{"compound": "monoclinic SrSn3Se4", "space_group": "#6", "method": "strained cells' levels (r2SCAN, without spin-orbit coupling)", "valence-band deformation potential [eV]": 2.6}
{"compound": "trigonal MgHgSeS", "space_group": "#156", "method": "strained cells' levels (r2SCAN, without spin-orbit coupling)", "valence-band deformation potential [eV]": 1.7}
{"compound": "triclinic Sr4ZrN4", "space_group": "#2", "method": "strained cells' levels (r2SCAN, without spin-orbit coupling)", "valence-band deformation potential [eV]": 2.8}
{"compound": "orthorhombic MgSiN2", "system": "temperature: 900, bands: hse06, carriers: holes, doping: 19", "method": "strained cells' levels (r2SCAN, without spin-orbit coupling)", "valence-band deformation potential [eV]": 3.5}
{"compound": "cubic antiperovskite Ca3PN", "method": "strained cells' levels (r2SCAN, without spin-orbit coupling)", "valence-band deformation potential [eV]": 2.6}
{"compound": "Zn4Se3S", "space_group": "P-43m", "system": "temperature: 600, bands: hse06, carriers: holes, doping: 19", "method": "strained cells' levels (r2SCAN, without spin-orbit coupling)", "valence-band deformation potential [eV]": 2.2}
{"compound": "monoclinic Bi3Se4Br", "space_group": "#12", "method": "strained cells' levels (r2SCAN, without spin-orbit coupling)", "valence-band deformation potential [eV]": 1.8}
{"compound": "Cu2SiSe3", "space_group": "Cc", "method": "strained cells' levels (r2SCAN, without spin-orbit coupling)", "valence-band deformation potential [eV]": 1.8}
{"compound": "Mg2CdSe3", "space_group": "Cmc21", "system": "temperature: 900, bands: hse06, carriers: holes, doping: 19", "method": "strained cells' levels (r2SCAN, without spin-orbit coupling)", "valence-band deformation potential [eV]": 1.8}
{"compound": "orthorhombic ordered CdSe0.75S0.25", "space_group": "#31", "method": "strained cells' levels (r2SCAN, without spin-orbit coupling)", "valence-band deformation potential [eV]": 1.7}
{"compound": "rock-salt SrSe", "space_group": "#225", "method": "strained cells' levels (r2SCAN, without spin-orbit coupling)", "valence-band deformation potential [eV]": 1.7}
{"compound": "orthorhombic Cu2MgSiSe4", "space_group": "#31", "method": "strained cells' levels (r2SCAN, without spin-orbit coupling)", "valence-band deformation potential [eV]": 0.9}